Within r2SCAN+rVV10, hexagonal Ti3Se4(10-10) grown on hexagonal Hf(0001) is found to have a W_sep of 2.27 J/m2, a d_min (film–substrate) of 2.57 angstrom and a contact potential V_c of -0.00248 eV.

Within r2SCAN+rVV10, cubic YSe(100) grown on rhombohedral MgCN2(01-12) (remark: this method failed a lab check: work of separation) is found to have a W_sep of 0.538 J/m2.

Within r2SCAN+rVV10, D03 Fe3Si(110) grown on perovskite GdGaO3(001) (remark: this method failed a lab check: work of separation) is found to have a W_sep of 1.62 J/m2.

Within r2SCAN+rVV10, hexagonal NdGa2(0001) grown on orthorhombic Ag2GeS3(100) (remark: this method failed a lab check: work of separation) is found to have a W_sep of 2.84 J/m2.

fcc Ag(110) grown on orthorhombic MgSiN2(010) was studied in r2SCAN+rVV10 (remark: this method failed a lab check: work of separation), where its W_sep equals 0.959 J/m2.

Within r2SCAN+rVV10, orthorhombic ScAlN2(010) [wurtzite (10-10)] grown on tetragonal BaO2(001) is found to have a W_sep of 1.29 J/m2, a d_min (film–substrate) of 1.51 angstrom and an interfacial dipole of 0.177 eV.

monoclinic NbSb2(20-1) grown on rhombohedral AgScO2(01-12) was studied in r2SCAN+rVV10 (remark: this method failed a lab check: work of separation), where its W_sep equals 0.795 J/m2.

body-centered tetragonal In(101) grown on orthorhombic Ca3SiO(110) was studied in r2SCAN+rVV10 (remark: this method failed a lab check: work of separation), where its W_sep equals 1.24 J/m2.

cubic TmAu(110) grown on rhombohedral ScBO3(10-11) was studied in r2SCAN+rVV10 (remark: this method failed a lab check: work of separation), where its W_sep equals 1.45 J/m2.

Within r2SCAN+rVV10, P4/nmm Bi2OS2(001) on Pm-3m SrTiO3(100) is found to have a W_sep of 1.19 J/m2, a d_min (film–substrate) of 2.62 angstrom and an interfacial dipole of 0.256 eV.

chalcopyrite AgGaTe2(103) grown on monoclinic AlNbO4(001), lattice match 2 was studied in r2SCAN+rVV10, where its W_sep equals 0.258 J/m2, its d_min (film–substrate) equals 2.40 angstrom and its interfacial dipole equals 0.434 eV.

Within r2SCAN+rVV10, Fm-3m Cu(111) on Fm-3m KCl(100) (remark: this method failed a lab check: work of separation) is found to have a W_sep of 0.379 J/m2.